Calculations on Sc2CS (P63/mmc) with SevenNet-l3i5 (machine-learned potential) yield a mean atomic volume of 15.5 Å^3/atom.